Computed values

crystal & space group & theory & formation energy from the elements [eV per atom] \\
\hline
Mg$_{4}$N$_{2}$ClI & R-3m & DFT (r2SCAN) & -1.1 \\